Computed values

1. ordered HgSe0.8Te0.2 (I-4m2, tetragonal): PET-MAD-S 1.6 (machine-learned potential) elastic constant C44 19.62 GPa, Poisson's ratio (Hill average) 0.371, longitudinal speed of sound in a polycrystal 2.798 km/s, transverse speed of sound in a polycrystal 1.269 km/s, elastic Debye temperature 135.7 K
2. alpha-Sr3P2O8, +0.8% biaxial strain in the (0001) plane: DFT (LDA) strain normal to the (0001) plane -0.449 %